{"compound": "Al3InN3P", "space_group": "Cm, #8", "system": "neutral In on the Al site (InAl) (site 1 of 3), 24-atom cell, from the pure elements", "method": "PBE+D3", "remark": "doubtful: it includes the strain energy of another functional's geometry", "defect formation energy [eV]": 1.8}
{"compound": "Sn2S2SeTe", "space_group": "P3m1", "system": "neutral Te vacancy, 24-atom cell, from the pure elements", "method": "PBE+D3(BJ)", "defect formation energy [eV]": 0.6}
{"compound": "AsCa2H", "space_group": "P4/mmm, #123", "system": "neutral H monovacancy (VH), 32-atom cell, from the pure elements", "method": "SevenNet-0 (machine-learned potential)", "defect formation energy [eV]": 0.8}
{"compound": "ordered Sn0.0625Si0.4375Ge0.5", "space_group": "I-4m2, #119", "system": "neutral Sn on the Ge site (SnGe) (next to 3 Si and 1 Sn), 32-atom cell, from the pure elements", "method": "SevenNet-0+D3(BJ) (machine-learned potential)", "defect formation energy [eV]": 0.5}